Compound	Space group	Case	experiment	Functional	Remark	Result
O6Sc3Y	P2_1/m, no. 11	point defect Mg_Sc	-	r2SCAN, against HSE06's band edges	-	defect's deepest level, from the nearer band edge 0.64 eV; defect's acceptor level, above the valence-band top 0.64 eV
F48Pb7Rb24Ru	P-1, no. 2	-	-	r2SCAN	-	bulk modulus 24 GPa
akimotoite (MgSiO3)	R-3	-	MgSiO3 (enstatite, Pbca): band gap = 8.8 eV (300 K, normal-incidence specular reflectance)	HSE06	-	computed least direct gap 8.25 eV
Ga2GeTe	I-42d	(101) surface	-	r2SCAN+rVV10	may be polar	surface energy 0.84 J/m²